{"formula": "Pd₇Au₂", "sg": "#12", "xc": "DFT-r2SCAN", "crystallographic density D_x [g cm⁻³]": 13.57, "average nearest-neighbor distance [Å]": 2.765, "cell parameter a [Å]": 11.86, "unit cell dimension b [Å]": 3.955, "cell parameter along the c axis [Å]": 6.260, "conventional-cell β [degrees]": 108.4}
{"formula": "Pt₈ZnCd₅Al₂", "sg": "#38", "xc": "DFT-r2SCAN", "crystallographic density D_x [g cm⁻³]": 14.51, "average nearest-neighbor distance [Å]": 2.747, "cell parameter a [Å]": 5.871, "unit cell dimension b [Å]": 5.872, "cell parameter along the c axis [Å]": 14.89, "average nearest-neighbor distance around Zn (CN = 12) [Å]": 2.857}
{"formula": "PbGeSe₃", "sg": "#10", "xc": "rev-vdW-DF2", "crystallographic density D_x [g cm⁻³]": 6.809, "average nearest-neighbor distance [Å]": 2.721, "cell parameter a [Å]": 7.178, "unit cell dimension b [Å]": 3.946, "cell parameter along the c axis [Å]": 9.077, "conventional-cell β [degrees]": 101.4}
{"formula": "Mn₄FeCo₃Al₄", "sg": "#107", "xc": "DFT-PBEsol", "crystallographic density D_x [g cm⁻³]": 6.868, "average nearest-neighbor distance [Å]": 2.390, "cell parameter a [Å]": 3.909, "cell parameter along the c axis [Å]": 17.73, "average nearest-neighbor distance around Fe (CN = 8) [Å]": 2.445, "average nearest-neighbor distance around Co (CN = 8) [Å]": 2.434}
{"formula": "Sr₂ScTiO₆", "sg": "#225", "xc": "DFT-r2SCAN", "crystallographic density D_x [g cm⁻³]": 4.713, "average nearest-neighbor distance [Å]": 2.131, "cell parameter a [Å]": 8.005, "average nearest-neighbor distance around Sr (CN = 12) [Å]": 2.831}
{"formula": "Sr₂PdAu₅Ga₂", "sg": "#99", "xc": "DFT-r2SCAN", "crystallographic density D_x [g cm⁻³]": 10.65, "average nearest-neighbor distance [Å]": 2.674, "cell parameter a [Å]": 6.422, "cell parameter along the c axis [Å]": 5.317, "average distance from Au to the nearest atom [Å]": 2.554, "average distance from Pd to the nearest atom [Å]": 2.397}
{"formula": "Lu₂Ge₂O₇", "sg": "#12", "xc": "DFT-r2SCAN", "crystallographic density D_x [g cm⁻³]": 6.708, "average nearest-neighbor distance [Å]": 1.832, "cell parameter a [Å]": 6.878, "unit cell dimension b [Å]": 9.020, "cell parameter along the c axis [Å]": 4.959, "conventional-cell β [degrees]": 102.3}
{"formula": "C40 TaGe₂", "xc": "DFT-r2SCAN", "crystallographic density D_x [g cm⁻³]": 11.26, "average nearest-neighbor distance [Å]": 2.659, "cell parameter a [Å]": 4.971, "cell parameter along the c axis [Å]": 6.742, "average nearest-neighbor distance around Ge (CN = 14) [Å]": 2.948, "lab value": "density 11.28 g/cm³ (CrSi2 type, pycnometric), a = 4.95, c = 6.74 Å (hexagonal)"}
{"formula": "Hg₄Pd₅", "sg": "#139", "xc": "DFT-r2SCAN", "crystallographic density D_x [g cm⁻³]": 13.94, "average nearest-neighbor distance [Å]": 2.782, "cell parameter a [Å]": 8.666, "cell parameter along the c axis [Å]": 4.233, "average nearest-neighbor distance around Pd (CN = 12) [Å]": 2.891}
{"formula": "Ba₃SrZn₈Al₂Sn₆", "sg": "#42", "xc": "DFT-r2SCAN", "crystallographic density D_x [g cm⁻³]": 6.123, "average nearest-neighbor distance [Å]": 2.884, "cell parameter a [Å]": 9.183, "unit cell dimension b [Å]": 9.195, "cell parameter along the c axis [Å]": 22.98, "average nearest-neighbor distance around Ba (CN = 16) [Å]": 3.602}
{"formula": "NaCu₄SeS₃", "sg": "#156", "xc": "DFT-r2SCAN", "crystallographic density D_x [g cm⁻³]": 4.816, "average nearest-neighbor distance [Å]": 2.331, "cell parameter a [Å]": 3.837, "cell parameter along the c axis [Å]": 12.23, "average nearest-neighbor distance around S (CN = 4) [Å]": 2.274, "average nearest-neighbor distance around Se (CN = 4) [Å]": 2.347}
{"formula": "Al2Ga2PSb3", "sg": "Amm2", "xc": "DFT-r2SCAN", "crystallographic density D_x [g cm⁻³]": 4.557, "average nearest-neighbor distance [Å]": 2.520, "cell parameter a [Å]": 4.238, "unit cell dimension b [Å]": 8.476, "cell parameter along the c axis [Å]": 11.96, "average nearest-neighbor distance around Al (CN = 4) [Å]": 2.595}
{"formula": "Ti₂PtS₄Se₂", "sg": "#8", "xc": "HSE06+D3", "crystallographic density D_x [g cm⁻³]": 5.273, "average nearest-neighbor distance [Å]": 2.376, "cell parameter a [Å]": 17.58, "unit cell dimension b [Å]": 3.486, "cell parameter along the c axis [Å]": 5.931, "conventional-cell β [degrees]": 91.04}
{"formula": "Zn₄STe₂Se", "sg": "#6", "xc": "DFT-PBEsol", "crystallographic density D_x [g cm⁻³]": 5.368, "average nearest-neighbor distance [Å]": 2.451, "cell parameter a [Å]": 7.090, "unit cell dimension b [Å]": 4.101, "cell parameter along the c axis [Å]": 13.57, "conventional-cell β [degrees]": 100.1}
{"formula": "Sc₂HfZr₅N₈", "sg": "#139", "xc": "DFT-r2SCAN", "crystallographic density D_x [g cm⁻³]": 7.337, "average nearest-neighbor distance [Å]": 2.264, "cell parameter a [Å]": 6.445, "cell parameter along the c axis [Å]": 9.116, "average nearest-neighbor distance around Zr (CN = 6) [Å]": 2.287, "average nearest-neighbor distance around Hf (CN = 6) [Å]": 2.240}
{"formula": "TiWMo₄Cr₂C₈", "sg": "#42", "xc": "DFT-PBEsol", "crystallographic density D_x [g cm⁻³]": 8.713, "average nearest-neighbor distance [Å]": 2.112, "cell parameter a [Å]": 5.727, "unit cell dimension b [Å]": 11.02, "cell parameter along the c axis [Å]": 9.853, "average nearest-neighbor distance around W (CN = 6) [Å]": 2.191}
{"formula": "La₃Y₅ScGa₆", "sg": "#22", "xc": "DFT-r2SCAN", "crystallographic density D_x [g cm⁻³]": 5.436, "average nearest-neighbor distance [Å]": 2.875, "cell parameter a [Å]": 6.509, "unit cell dimension b [Å]": 12.73, "cell parameter along the c axis [Å]": 19.53, "average nearest-neighbor distance around Sc (CN = 8) [Å]": 3.101}
{"formula": "Zr₂TaGe₂", "sg": "#127", "xc": "DFT-r2SCAN", "crystallographic density D_x [g cm⁻³]": 9.198, "average nearest-neighbor distance [Å]": 2.656, "cell parameter a [Å]": 6.967, "cell parameter along the c axis [Å]": 3.784, "average nearest-neighbor distance around Zr (CN = 6) [Å]": 2.804}
{"formula": "Ta₂CrS₆", "sg": "#162", "xc": "r²SCAN+D3(BJ)", "crystallographic density D_x [g cm⁻³]": 5.795, "average nearest-neighbor distance [Å]": 2.414, "cell parameter a [Å]": 5.852, "cell parameter along the c axis [Å]": 5.857, "average nearest-neighbor distance around Ta (CN = 6) [Å]": 2.450, "average nearest-neighbor distance around Cr (CN = 6) [Å]": 2.403}
{"formula": "Pb₈Sn₂Se₆TeS₃", "sg": "#6", "xc": "DFT-PBEsol", "crystallographic density D_x [g cm⁻³]": 7.783, "average nearest-neighbor distance [Å]": 2.990, "cell parameter a [Å]": 7.388, "unit cell dimension b [Å]": 4.284, "cell parameter along the c axis [Å]": 17.66, "conventional-cell β [degrees]": 98.11}
{"formula": "InAlGa₂P₂Sb₂", "sg": "#1", "xc": "DFT-r2SCAN", "crystallographic density D_x [g cm⁻³]": 4.758, "average nearest-neighbor distance [Å]": 2.471, "cell parameter a [Å]": 5.910, "unit cell dimension b [Å]": 5.923, "cell parameter along the c axis [Å]": 7.165, "average nearest-neighbor distance around Ga (CN = 4) [Å]": 2.517}
{"formula": "ordered SnSe₀.₆₂₅S₀.₃₇₅", "sg": "#1", "xc": "r²SCAN+rVV10", "crystallographic density D_x [g cm⁻³]": 5.678, "average nearest-neighbor distance [Å]": 2.669, "cell parameter a [Å]": 7.566, "unit cell dimension b [Å]": 7.588, "cell parameter along the c axis [Å]": 8.231, "average nearest-neighbor distance around S (CN = 3) [Å]": 2.654}
{"formula": "CuPdAu7", "sg": "P312", "xc": "DFT-r2SCAN", "crystallographic density D_x [g cm⁻³]": 17.11, "average nearest-neighbor distance [Å]": 2.806, "cell parameter a [Å]": 4.990, "cell parameter along the c axis [Å]": 6.968, "average nearest-neighbor distance around Pd (CN = 12) [Å]": 2.848, "average nearest-neighbor distance around Cu (CN = 12) [Å]": 2.841}
{"formula": "SrYCuSTe₂", "sg": "#63", "xc": "DFT-r2SCAN", "crystallographic density D_x [g cm⁻³]": 5.486, "average nearest-neighbor distance [Å]": 2.670, "cell parameter a [Å]": 4.222, "unit cell dimension b [Å]": 14.36, "cell parameter along the c axis [Å]": 10.53, "average nearest-neighbor distance around S (CN = 2) [Å]": 2.438}
{"formula": "Ca₄MnCu₅Ni₂As₈", "sg": "#121", "xc": "DFT-r2SCAN", "crystallographic density D_x [g cm⁻³]": 5.932, "average nearest-neighbor distance [Å]": 2.571, "cell parameter a [Å]": 5.909, "cell parameter along the c axis [Å]": 20.04, "average nearest-neighbor distance around Cu (CN = 4) [Å]": 2.453, "average nearest-neighbor distance around Mn (CN = 4) [Å]": 2.460}
{"formula": "HfZrVSe₆", "sg": "#146", "xc": "r²SCAN+D3(BJ)", "crystallographic density D_x [g cm⁻³]": 6.192, "average nearest-neighbor distance [Å]": 2.581, "cell parameter a [Å]": 6.346, "cell parameter along the c axis [Å]": 18.33, "average nearest-neighbor distance around Se (CN = 3) [Å]": 2.625}
{"formula": "Y₄CoNi₃Sn₂", "sg": "#8", "xc": "DFT-r2SCAN", "crystallographic density D_x [g cm⁻³]": 6.826, "average nearest-neighbor distance [Å]": 2.624, "cell parameter a [Å]": 7.712, "unit cell dimension b [Å]": 7.551, "cell parameter along the c axis [Å]": 7.181, "conventional-cell β [degrees]": 105.6}
{"formula": "Na₃LiC₂O₆", "sg": "#187", "xc": "DFT-HSE06", "crystallographic density D_x [g cm⁻³]": 2.228, "average nearest-neighbor distance [Å]": 1.670, "cell parameter a [Å]": 5.146, "cell parameter along the c axis [Å]": 6.369, "average nearest-neighbor distance around Na (CN = 6) [Å]": 2.409, "average nearest-neighbor distance around Li (CN = 6) [Å]": 2.581}
{"formula": "In₄Sn₄BiSb₃", "sg": "#156", "xc": "DFT-r2SCAN", "crystallographic density D_x [g cm⁻³]": 7.005, "average nearest-neighbor distance [Å]": 3.034, "cell parameter a [Å]": 8.672, "cell parameter along the c axis [Å]": 5.490, "average nearest-neighbor distance around Sb (CN = 6) [Å]": 3.050, "average nearest-neighbor distance around Bi (CN = 6) [Å]": 3.119}
{"formula": "MgRh₂In", "sg": "#63", "xc": "DFT-r2SCAN", "crystallographic density D_x [g cm⁻³]": 9.162, "average nearest-neighbor distance [Å]": 2.694, "cell parameter a [Å]": 6.280, "unit cell dimension b [Å]": 8.908, "cell parameter along the c axis [Å]": 4.470, "average nearest-neighbor distance around Rh (CN = 12) [Å]": 2.862}
{"formula": "RuCo₃Ni₂Cu₂", "sg": "#2", "xc": "DFT-r2SCAN", "crystallographic density D_x [g cm⁻³]": 9.405, "average nearest-neighbor distance [Å]": 2.512, "cell parameter a [Å]": 5.025, "unit cell dimension b [Å]": 5.061, "cell parameter along the c axis [Å]": 5.066, "average nearest-neighbor distance around Ni (CN = 12) [Å]": 2.536}
{"formula": "Rb₂Na₂Pb₄Sb₃As", "sg": "#8", "xc": "DFT-PBEsol", "crystallographic density D_x [g cm⁻³]": 5.941, "average nearest-neighbor distance [Å]": 3.042, "cell parameter a [Å]": 25.16, "unit cell dimension b [Å]": 4.483, "cell parameter along the c axis [Å]": 7.739, "conventional-cell β [degrees]": 107.9}